DFT results

DFT-PBEsol predicts that a film with its surfaces parallel to the (110) planes of Pt₃Ba₂ (around 7 angstroms thick, outermost platinum swapped out for palladium) has a mean distance to the closest neighbouring atom of 2.771 Å, a vertical distance between the top and bottom atoms of 6.446 Å and a nearest-neighbour distance from a substitution site to the rest of the slab of 2.659 Å.
HSEsol gives the (1 0 0) face of Pd₂SrSi₂ [I4/mmm, No. 139] (slab thickness = 10.7 Å) a density of states within about 0.2 eV of the Fermi energy of 0.410 states/eV per atom.
DFT-HSE06 predicts that the (10-10) face of NiRbBr₃ [P6₃/mmc, No. 194] (slab thickness = 6.3 Å) (remark: not the ground state) has a computed bandgap energy of 3.43 eV.
DFT-HSE06 gives the (1 0 0) face of ZnHgMg₂S₄ [I-42m, No. 121] (slab thickness = 14.2 Å) a mean distance to the closest neighbouring atom of 2.423 Å, a film thickness t from the outermost nuclear positions of 15.10 Å and a min. internuclear distance of 2.120 Å.
r2SCAN-L gives AlCuTi [P-6m2, No. 187] a density of states within about 0.2 eV of the Fermi energy of 0.758 states/eV per atom and a Fermi-surface average of vF of 3.045 10⁵ m/s.
WC gives CdGeAsP [I2₁2₁2₁, No. 24] a computed bandgap energy of 0.15 eV.
r2SCAN+D3(BJ) gives the (10-10) face of ordered K₂.₅Li₀.₅Sb [R-3m, No. 166] (slab thickness = 5.1 Å) a CBM depth below vacuum of 1.50 eV.
DFT-HSE06 predicts that the (1 1 0) face of BiIn₃Ag₂ [Fmm2, No. 42] (slab thickness = 4.9 Å) (remark: doubtful) has a work function φ of 4.32 eV.
HSE12 gives Cd incorporated on the Zn sublattice in Zn₂La₁₃ [P-1, No. 2] (substitution level 1/4) a density of states within about 0.4 eV of the Fermi energy of 0.970 states/eV per atom.
r2SCAN+D3(BJ) gives Hf incorporated on the Zr sublattice (site 3 of 3) in Zr₅ScN₆ [C2/m, No. 12] (substitution level 1/15) a substitutional energy of 0.04 eV.
r2SCAN+rVV10 predicts that the (11-20) face of AlCrF₆ [R-3, No. 148] (slab thickness = 5.0 Å) has a computed bandgap energy of 2.03 eV.
SevenNet-l3i5 (machine-learned potential) predicts that the (0001) face of Au₃Mn [P6₃/mmc, No. 194] (slab thickness = 7.0 Å) (remark: not the ground state) has a surface energy per unit area of 0.64 J/m2.